Simulation summary

When VWPt2 [I-4m2] (NSP calculation) is calculated with DFT (r2SCAN), the E_f is -0.25 eV atom⁻¹. When ScIr3B2 [P6/mmm] (NSP calculation) is calculated with DFT (r2SCAN), the E_f is -0.68 eV atom⁻¹. When Na2ThF6 [P321] is calculated with DFT (r2SCAN), the E_f is -3.84 eV atom⁻¹. When CsFeScTe3 [Cmcm] is calculated with r2SCAN+rVV10, the E_f is -1.01 eV atom⁻¹. We ran DFT (r2SCAN) on LaAuZnGe [Cmcm] and found that its E_f is -0.71 eV atom⁻¹. We ran hybrid DFT (HSE06) on YCuTe2 [P3m1] and found that its E_f is -1.12 eV atom⁻¹. We ran DFT (r2SCAN) on Co3Be2P [P212121] and found that its E_f is -0.28 eV atom⁻¹. We ran r2SCAN+rVV10 on PuSI [Pmmn] and found that its E_f is -1.78 eV atom⁻¹. We ran DFT (r2SCAN) on Sr3YCo2O8 [Amm2] and found that its E_f is -2.50 eV atom⁻¹. When wurtzite HgTe is calculated with r2SCAN+rVV10, the E_f is -0.15 eV atom⁻¹. When HgTe (F-43m) is measured, the formation enthalpy is -0.1756 eV/atom. When Cs2Zn3S4 [P42/mcm] is calculated with hybrid DFT (HSE06), the E_f is -1.07 eV atom⁻¹. We ran DFT (r2SCAN) on ZrNbN [P4/nmm] and found that its E_f is -1.26 eV atom⁻¹.